Calculations on gold replacing nickel (Au_Ni) in NiMg in Pm-3m, #221 (1 in every 16 substituted) with DFT-PBEsol yield a density of states within about 0.4 eV of the Fermi level of 0.493 states/eV per atom.

Calculations on Ga3PAsSb in P3m1, #156 with revPBE yield a density of states within about 0.4 eV of the Fermi level of 0.048 states/eV per atom.

Calculations on MnFe3Pt2Ni2 in Pmmm with DFT-PBEsol yield a density of states within about 0.4 eV of the Fermi level of 1.109 states/eV per atom, a spin polarisation near the Fermi level of -31.81 % and a largest spin moment on one atom of 2.974 μB.

With AM05, we obtain for WMo2 in P-3m1, #164 a density of states within about 0.4 eV of the Fermi level of 0.618 states/eV per atom.